{"formula": "In2Au8Sb", "sg": "C2/m, no. 12", "xc": "DFT-r2SCAN", "unscreened plasma energy of free electrons [eV]": 5.00, "least unscreened plasma energy over polarisations [eV]": 4.82, "plasmonic quality −ε1/ε2 at 633 nm": 0.78, "sunlight absorbed by an opaque piece [%]": 27, "daylight through a 10 nm film [%]": 21, "width of hyperbolic range [eV]": 0.00}
{"formula": "Ba2Rh3Ge", "sg": "R-3m", "xc": "DFT-r2SCAN", "unscreened plasma energy of free electrons [eV]": 3.83, "least unscreened plasma energy over polarisations [eV]": 3.70, "lowest plasmon [eV]": 11.75, "plasmonic quality −ε1/ε2 at 633 nm": 0.07, "sunlight absorbed by an opaque piece [%]": 46, "daylight through a 10 nm film [%]": 27}
{"formula": "Y4AsPS2", "sg": "P2/m", "xc": "DFT-r2SCAN", "unscreened plasma energy of free electrons [eV]": 4.88, "least unscreened plasma energy over polarisations [eV]": 4.82, "lowest plasmon [eV]": 1.80, "width of clear window above plasmon [eV]": 0.32, "sunlight absorbed by an opaque piece [%]": 48, "daylight through a 10 nm film [%]": 80}
{"formula": "Al3Cu2Sr", "sg": "Cmcm, no. 63", "xc": "DFT-r2SCAN", "unscreened plasma energy of free electrons [eV]": 3.21, "least unscreened plasma energy over polarisations [eV]": 2.20, "lowest plasmon [eV]": 13.25, "sunlight absorbed by an opaque piece [%]": 42, "daylight through a 10 nm film [%]": 17, "width of hyperbolic range [eV]": 0.00}
{"formula": "TiAs", "sg": "P6_3/mmc, no. 194", "xc": "DFT-r2SCAN", "unscreened plasma energy of free electrons [eV]": 2.62, "least unscreened plasma energy over polarisations [eV]": 2.09, "lowest plasmon [eV]": 19.52, "sunlight absorbed by an opaque piece [%]": 48, "daylight through a 10 nm film [%]": 29, "width of hyperbolic range [eV]": 0.00}
{"formula": "Re4Zr9B", "sg": "P6_3/mmc, no. 194", "xc": "DFT-r2SCAN", "unscreened plasma energy of free electrons [eV]": 1.91, "least unscreened plasma energy over polarisations [eV]": 1.62, "lowest plasmon [eV]": 19.30, "sunlight absorbed by an opaque piece [%]": 42, "daylight through a 10 nm film [%]": 16, "width of hyperbolic range [eV]": 0.00}
{"formula": "PaTl5S6", "sg": "C2/m, no. 12", "xc": "r2SCAN+rVV10", "unscreened plasma energy of free electrons [eV]": 1.85, "least unscreened plasma energy over polarisations [eV]": 1.32, "lowest plasmon [eV]": 0.74, "width of clear window above plasmon [eV]": 0.00, "sunlight absorbed by an opaque piece [%]": 69, "daylight through a 10 nm film [%]": 56}
{"formula": "In4Rh2La3", "sg": "P-6, no. 174", "xc": "DFT-r2SCAN", "unscreened plasma energy of free electrons [eV]": 2.78, "least unscreened plasma energy over polarisations [eV]": 2.16, "lowest plasmon [eV]": 12.22, "sunlight absorbed by an opaque piece [%]": 45, "daylight through a 10 nm film [%]": 22, "width of hyperbolic range [eV]": 0.00}
{"formula": "Sn2Pt2Sr", "sg": "C2/m, no. 12", "xc": "DFT-r2SCAN", "unscreened plasma energy of free electrons [eV]": 4.50, "least unscreened plasma energy over polarisations [eV]": 4.25, "lowest plasmon [eV]": 12.61, "plasmonic quality −ε1/ε2 at 633 nm": 0.31, "sunlight absorbed by an opaque piece [%]": 43, "daylight through a 10 nm film [%]": 35}
{"formula": "AlGa2Sc3", "sg": "P4/mmm, no. 123", "xc": "DFT-r2SCAN", "unscreened plasma energy of free electrons [eV]": 3.60, "least unscreened plasma energy over polarisations [eV]": 3.31, "lowest plasmon [eV]": 14.43, "plasmonic quality −ε1/ε2 at 633 nm": 0.06, "sunlight absorbed by an opaque piece [%]": 42, "daylight through a 10 nm film [%]": 18}
{"formula": "Bi2Ba4N", "sg": "I4/mmm, no. 139", "xc": "r2SCAN+rVV10", "unscreened plasma energy of free electrons [eV]": 2.31, "least unscreened plasma energy over polarisations [eV]": 0.73, "lowest plasmon [eV]": 1.11, "width of clear window above plasmon [eV]": 0.50, "sunlight absorbed by an opaque piece [%]": 68, "daylight through a 10 nm film [%]": 46}
{"formula": "ZnZr4N3", "sg": "P63/mmc", "xc": "DFT-r2SCAN", "unscreened plasma energy of free electrons [eV]": 3.17, "least unscreened plasma energy over polarisations [eV]": 2.73, "lowest plasmon [eV]": 14.89, "plasmonic quality −ε1/ε2 at 633 nm": 0.19, "sunlight absorbed by an opaque piece [%]": 37, "daylight through a 10 nm film [%]": 23}